CdIn$_2$SiAs$_4$ [I-42m, #121], CB electrons / r2SCAN with spin–orbit coupling (remark: The undoped crystal's own electrons and holes change the coefficient by 10 μV/K or more up to 10¹⁸ per cm³ at 900 K, and the second set's often at heavier doping and lower temperature too. Those values hang on the gap, and on giving electrons and holes the same relaxation time. r2SCAN usually makes a gap too narrow. HSE06 gives these bands a gap of 0.94 eV) / Seebeck coefficient (1e+18 cm⁻³ doping, 900 K): -262 μV/K / Seebeck coefficient (1e+19 cm⁻³ doping, 900 K): -124 μV/K
HfMo2O8 [P-3m1], holes / r2SCAN with spin–orbit coupling / Seebeck coefficient (1e+18 cm⁻³ doping, 900 K): 894 μV/K / Seebeck coefficient (1e+19 cm⁻³ doping, 900 K): 696 μV/K / Seebeck coefficient (1e+20 cm⁻³ doping, 900 K): 498 μV/K / Seebeck coefficient (1e+21 cm⁻³ doping, 900 K): 300 μV/K
CdSnSbAs [I2$_1$2$_1$2$_1$, #24], holes / r2SCAN with spin–orbit coupling (remark: The undoped crystal's own electrons and holes change the coefficient by 10 μV/K or more up to 10¹⁹ per cm³ at 300 K, up to 10¹⁹ at 600 K and up to 10²⁰ at 900 K, and the second set's often at heavier doping and lower temperature too. Those values, of which some even have their sign reversed, hang on the gap, and on giving electrons and holes the same relaxation time. r2SCAN usually makes a gap too narrow. HSE06 gives these bands a gap of 0.01 eV) / Seebeck coefficient (1e+18 cm⁻³ doping, 900 K): -76 μV/K / Seebeck coefficient (1e+19 cm⁻³ doping, 900 K): -16 μV/K / Seebeck coefficient (1e+20 cm⁻³ doping, 900 K): 180 μV/K / Seebeck coefficient (1e+21 cm⁻³ doping, 900 K): 96 μV/K
Ba$_2$SrCa$_3$Te$_6$ [C2/m, #12], holes / r2SCAN with spin–orbit coupling / Seebeck coefficient (1e+18 cm⁻³ doping, 900 K): 611 μV/K / Seebeck coefficient (1e+19 cm⁻³ doping, 900 K): 414 μV/K / Seebeck coefficient (1e+20 cm⁻³ doping, 900 K): 224 μV/K / Seebeck coefficient (1e+21 cm⁻³ doping, 900 K): 74 μV/K
AgHg2AlTe4 [I-42m], electrons / r2SCAN with spin–orbit coupling (remark: The undoped crystal's own electrons and holes change the coefficient by 10 μV/K or more up to 10¹⁸ per cm³ at 600 K and up to 10¹⁸ at 900 K, and the second set's often at heavier doping and lower temperature too. Those values hang on the gap, and on giving electrons and holes the same relaxation time. r2SCAN usually makes a gap too narrow. HSE06 gives these bands a gap of 0.74 eV) / Seebeck coefficient (1e+18 cm⁻³ doping, 900 K): -186 μV/K / Seebeck coefficient (1e+19 cm⁻³ doping, 900 K): -160 μV/K / Seebeck coefficient (1e+20 cm⁻³ doping, 900 K): -108 μV/K
SrY$_2$S$_4$ [Cmcm, #63], CB electrons / HSE06 with spin–orbit coupling / Seebeck coefficient (1e+18 cm⁻³ doping, 900 K): -580 μV/K / Seebeck coefficient (1e+19 cm⁻³ doping, 900 K): -382 μV/K / Seebeck coefficient (1e+20 cm⁻³ doping, 900 K): -194 μV/K / Seebeck coefficient (1e+21 cm⁻³ doping, 900 K): -55 μV/K
CdC10N2H8I2 [Cmmm], electrons / HSE06 with spin–orbit coupling / Seebeck coefficient (1e+18 cm⁻³ doping, 900 K): -739 μV/K / Seebeck coefficient (1e+19 cm⁻³ doping, 900 K): -541 μV/K / Seebeck coefficient (1e+20 cm⁻³ doping, 900 K): -342 μV/K / Seebeck coefficient (1e+21 cm⁻³ doping, 900 K): -138 μV/K
Sc$_2$GeS$_4$ [Pnma, #62], holes / r2SCAN with spin–orbit coupling / Seebeck coefficient (1e+18 cm⁻³ doping, 900 K): 622 μV/K / Seebeck coefficient (1e+19 cm⁻³ doping, 900 K): 426 μV/K / Seebeck coefficient (1e+20 cm⁻³ doping, 900 K): 240 μV/K / Seebeck coefficient (1e+21 cm⁻³ doping, 900 K): 102 μV/K
CaCuP [P6$_3$/mmc, #194], holes / HSE06 with spin–orbit coupling / Seebeck coefficient (1e+18 cm⁻³ doping, 900 K): 134 μV/K / Seebeck coefficient (1e+19 cm⁻³ doping, 900 K): 200 μV/K / Seebeck coefficient (1e+20 cm⁻³ doping, 900 K): 157 μV/K
BiCuW$_2$O$_8$ [P-1, #2], CB electrons / r2SCAN with spin–orbit coupling (remark: The undoped crystal's own electrons and holes change the coefficient by 10 μV/K or more up to 10¹⁹ per cm³ at 900 K, and the second set's often at heavier doping and lower temperature too. Those values hang on the gap, and on giving electrons and holes the same relaxation time. r2SCAN usually makes a gap too narrow. HSE06 gives these bands a gap of 1.81 eV) / Seebeck coefficient (1e+18 cm⁻³ doping, 900 K): -466 μV/K / Seebeck coefficient (1e+19 cm⁻³ doping, 900 K): -512 μV/K / Seebeck coefficient (1e+20 cm⁻³ doping, 900 K): -340 μV/K / Seebeck coefficient (1e+21 cm⁻³ doping, 900 K): -148 μV/K
Cu$_2$CdSnTeSe$_3$ [Cm, #8], CB electrons / HSE06 with spin–orbit coupling / Seebeck coefficient (1e+18 cm⁻³ doping, 900 K): -289 μV/K / Seebeck coefficient (1e+19 cm⁻³ doping, 900 K): -202 μV/K / Seebeck coefficient (1e+20 cm⁻³ doping, 900 K): -113 μV/K
PtAlTaO$_6$ [P4$_2$nm, #102], CB electrons / r2SCAN with spin–orbit coupling / Seebeck coefficient (1e+18 cm⁻³ doping, 900 K): -652 μV/K / Seebeck coefficient (1e+19 cm⁻³ doping, 900 K): -456 μV/K / Seebeck coefficient (1e+20 cm⁻³ doping, 900 K): -276 μV/K / Seebeck coefficient (1e+21 cm⁻³ doping, 900 K): -153 μV/K
ordered Mg$_{0.5}$Zn$_{0.5}$Se [P3m1, #156], CB electrons / HSE06 with spin–orbit coupling / Seebeck coefficient (1e+18 cm⁻³ doping, 900 K): -408 μV/K / Seebeck coefficient (1e+19 cm⁻³ doping, 900 K): -218 μV/K / Seebeck coefficient (1e+20 cm⁻³ doping, 900 K): -76 μV/K
copper(I) sulfate [Fddd, #70], CB electrons / r2SCAN with spin–orbit coupling / Seebeck coefficient (1e+18 cm⁻³ doping, 900 K): -626 μV/K / Seebeck coefficient (1e+19 cm⁻³ doping, 900 K): -429 μV/K / Seebeck coefficient (1e+20 cm⁻³ doping, 900 K): -236 μV/K / Seebeck coefficient (1e+21 cm⁻³ doping, 900 K): -80 μV/K
Sc(NH$_3$)Br$_3$ [P-1, #2], CB electrons / r2SCAN with spin–orbit coupling (remark: The electrons are so heavy that they may hop rather than move in bands, which the calculation assumes) / Seebeck coefficient (1e+18 cm⁻³ doping, 900 K): -798 μV/K / Seebeck coefficient (1e+19 cm⁻³ doping, 900 K): -599 μV/K / Seebeck coefficient (1e+20 cm⁻³ doping, 900 K): -401 μV/K / Seebeck coefficient (1e+21 cm⁻³ doping, 900 K): -203 μV/K
ordered InSb$_{0.5}$P$_{0.5}$ [I-42d, #122], CB electrons / HSE06 with spin–orbit coupling / Seebeck coefficient (1e+18 cm⁻³ doping, 900 K): -276 μV/K / Seebeck coefficient (1e+19 cm⁻³ doping, 900 K): -124 μV/K